Simulation summary

| formula | symmetry | functional | result |
|---|---|---|---|
| KCu<sub>2</sub>IBrCl | P2<sub>1</sub>/m, No. 11 | r²SCAN+rVV10 | average partial charge on potassium by Bader partitioning 0.86 e; average partial charge on copper by Bader partitioning 0.43 e; average partial charge on iodine by Bader partitioning -0.36 e; average partial charge on bromine by Bader partitioning -0.64 e; average partial charge on chlorine by Bader partitioning -0.72 e |
| Hf<sub>3</sub>Ni<sub>4</sub>As<sub>4</sub> | I-42m, No. 121 | r2SCAN meta-GGA | average partial charge on hafnium by Bader partitioning 1.70 e; average partial charge on nickel by Bader partitioning -0.46 e; average partial charge on arsenic by Bader partitioning -0.82 e |
| Mg<sub>2</sub>ZnWO<sub>6</sub> | R3, No. 146 | r2SCAN meta-GGA | average partial charge on magnesium by Bader partitioning 1.77 e; average partial charge on zinc by Bader partitioning 1.33 e; average partial charge on tungsten by Bader partitioning 3.16 e; average partial charge on oxygen by Bader partitioning -1.34 e |
| YMg<sub>2</sub>Al<sub>6</sub> | P6/mmm, No. 191 | r2SCAN meta-GGA | average partial charge on yttrium by Bader partitioning 1.29 e; average partial charge on magnesium by Bader partitioning 1.55 e; average partial charge on aluminum by Bader partitioning -0.73 e |